DFT results

LDA on r2SCAN+rVV10 geometries run on freestanding ZrO2 membrane with (101) faces and 8 cation layers, derived from the polar oIII polymorph (Pca2_1), 37 Å² surface cell with NH occupying 3 of the O sites on each side, polar along [001], faces identified by polarization as cut (remark: not checked against measurements) finished: energy of the parent bulk crystal relative to the bulk monoclinic (P21/c) phase = 40.1 meV per cation
r2SCAN+rVV10 run on freestanding HfO2 membrane with (101) faces and 7 cation layers, derived from the polar oIII polymorph (Pca2_1), without surface passivation, polar axis along [001] (remark: not checked against measurements) finished: energy of the parent bulk crystal relative to the bulk monoclinic (P21/c) phase = 44.8 meV per cation
r2SCAN+rVV10 run on unsupported (100) nanosheet comprising 8 cationic layers of t-Hf0.5Zr0.5O2 (P42/nmc), Miller indices referred to a 3.6 × 3.6 × 5.2 Å cell, alternating Hf and Zr planes, 3 H2O adsorbed per 37 Å² cell on each surface (remark: not checked against measurements) finished: energy of the parent bulk crystal relative to the bulk monoclinic (P21/c) phase = 94.5 meV per cation